formula; symmetry; functional; result
SnGe2Se3; P21/m, No. 11; r2SCAN+rVV10; "electron mass within layers 0.21 m_e; electron density of states mass 0.33 m_e; effective density of conduction states at 300 K 4.7e+18 per cm³; distance to the next conduction band 0.12 eV; hole mass 0.22 m_e; hole mass within layers 0.26 m_e"
AgC4N3; Ima2, No. 46; r2SCAN+rVV10; "electron mass within layers 5.6 m_e; electron density of states mass 13 m_e; effective density of conduction states at 300 K 1.2e+21 per cm³; distance to the next conduction band 0.00 eV; hole mass 2.3 m_e; hole mass within layers 1.7 m_e"
TlFeO2Br2; Pmm2, No. 25; r2SCAN+U+rVV10; "electron mass within layers 0.53 m_e; electron density of states mass 0.46 m_e; effective density of conduction states at 300 K 7.9e+18 per cm³; distance to the next conduction band of its spin 0.41 eV; hole mass 1.8 m_e; hole mass within layers 1.3 m_e"
YHBr3; P2/c; r2SCAN+rVV10; "electron mass within layers 1.9 m_e; electron density of states mass 4.0 m_e; effective density of conduction states at 300 K 2e+20 per cm³; distance to the next conduction band 0.18 eV; hole mass 2.3 m_e; hole mass within layers 6.4 m_e"
C4H3Cl4O4Rb; P-1, No. 2; r2SCAN+rVV10; "electron mass within layers 9.0 m_e; electron density of states mass 9.4 m_e; effective density of conduction states at 300 K 7.3e+20 per cm³; distance to the next conduction band 0.01 eV; hole mass 12 m_e; hole mass within layers 14 m_e"
NaAgCl4; P21/c, No. 14; r2SCAN+rVV10; "electron mass within layers 2.0 m_e; electron density of states mass 1.8 m_e; effective density of conduction states at 300 K 6.2e+19 per cm³; distance to the next conduction band 0.34 eV; hole mass 3.1 m_e; hole mass within layers 3.5 m_e"
Sc2S2BrCl; Pmm2, No. 25; r2SCAN+rVV10; "electron mass within layers 1.6 m_e; electron density of states mass 3.5 m_e; effective density of conduction states at 300 K 1.6e+20 per cm³; distance to the next conduction band 0.01 eV; hole mass 0.73 m_e; hole mass within layers 0.49 m_e"
C6H16Cu2F4N2O6P2; P21/c, No. 14; r2SCAN+rVV10; "electron mass within layers 15 m_e; electron density of states mass 7.7 m_e; effective density of conduction states at 300 K 5.4e+20 per cm³; distance to the next conduction band of its spin 0.00 eV; distance to the conduction bottom of the other spin 3.11 eV; hole mass 34 m_e"
Pu2NI3; C2/m; r2SCAN+rVV10; "electron mass within layers 8.1 m_e; electron density of states mass 7.8 m_e; effective density of conduction states at 300 K 5.5e+20 per cm³; distance to the next conduction band of its spin 0.04 eV; distance to the conduction bottom of the other spin 0.44 eV; hole mass 29 m_e"
KNbO(SeO3)2; Cmc21, No. 36; r2SCAN+rVV10; "electron mass within layers 1.9 m_e; electron density of states mass 6.3 m_e; effective density of conduction states at 300 K 4e+20 per cm³; distance to the next conduction band 0.01 eV; hole mass 3.1 m_e; hole mass within layers 3.2 m_e"
Na(NO3)2(O2); P-1; r2SCAN+rVV10; "electron mass within layers 30 m_e; electron density of states mass 20 m_e; effective density of conduction states at 300 K 2.3e+21 per cm³; distance to the next conduction band of its spin 1.37 eV; hole mass 6.3 m_e; hole mass within layers 8.2 m_e"
C8H18Cd2Cl4N2O6; P21/c, No. 14; r2SCAN+rVV10; "electron mass within layers 1.1 m_e; electron density of states mass 1.2 m_e; effective density of conduction states at 300 K 3.2e+19 per cm³; distance to the next conduction band 0.00 eV; hole mass 1.8 m_e; hole mass within layers 1.2 m_e"